Simulation summary

formula, system, theory, remark, result
monoclinic hafnia, "substitutional strontium impurity at the hafnium site, charge -1, spin 1/2, about C1 symmetry, nucleus: Hf with 7 O at 2.03 to 2.28 Å, 3.89 Å from the atom with the most spin", r²SCAN on HSE06 geometries, this charge is never the stable one, integrated spin magnetization in the atom's Voronoi volume 0.006 electrons
4H-silicon carbide, "interstitial hydrogen atom next to a substitutional vanadium impurity at the silicon site, 4H polytype, charge -2, spin 1, on the quasi-cubic site of Si, about Cs symmetry, nucleus: Si with 4 C at 1.82 to 1.91 Å, 3.08 Å from the atom with the most spin, mean of 2 alike", HSE06, -, integrated spin magnetization in the atom's Voronoi volume 0.005 electrons; net s-electron spin within the atom's projector augmented-wave sphere 0.003 electrons; N_p↑ − N_p↓ in the atom's PAW sphere 0.003 electrons